First-principles data

According to r²SCAN, a 2D slab of BiOI has a mean 2D Young's modulus of 89.62 N/m. According to MACE-MPA-0 (machine-learned potential), a 2D slab of zinc bromide ZnBr2 has a mean 2D Young's modulus of 17.80 N/m.